| compound | space group | case | theory | result | expt. |
|---|---|---|---|---|---|
| SnS2 | Fd-3m | - | HSE06@PBE | calculated largest eigenvalue gap in the neighborhood of the Fermi level 1.971 eV; calculated occupied-unoccupied gap 1.971 eV | SnS2 (2H, P-3m1): band gap = 2.2 eV (indirect) |
| t-HfO2 | - | neutral vacant Hf site, biaxially strained by +1% in the (001) plane, cell of 24 atoms | HSE06@PBE | calculated largest eigenvalue gap in the neighborhood of the Fermi level 3.657 eV; calculated occupied-unoccupied gap 1.607 eV; total spin moment ms of the cell 4 μB; maximum site-projected spin moment 0.411 μB | undoped HfO2 (monoclinic, P21/c): band gap = 5.7 eV |
| K4ZnP2 | R-3m | - | DFT (PBEsol) | calculated largest eigenvalue gap in the neighborhood of the Fermi level 0.988 eV; calculated occupied-unoccupied gap 0.988 eV | - |
| zinc-blende GaP | F-43m | neutral native Ga interstitial, periodic cell with 32 atoms | DFT (PBE) | calculated largest eigenvalue gap in the neighborhood of the Fermi level 0.770 eV; calculated occupied-unoccupied gap 0.000 eV | GaP (F-43m): band gap = 2.25 eV (p-type) |